With r2SCAN+rVV10, we obtain for MnC6N2H4Br2 (space group P2_1) a per-atom electron population of the occupied Mn(3d) states of 5.2, a centroid of the occupied Mn 3d PDOS (E_VBM = 0) of -2.24 eV, a per-atom electron population of the occupied C(2p) states of 2.4, a centroid of the occupied C 2p PDOS (E_VBM = 0) of -6.05 eV, a per-atom electron population of the occupied N(2p) states of 3.4 and a centroid of the occupied N 2p PDOS (E_VBM = 0) of -5.37 eV.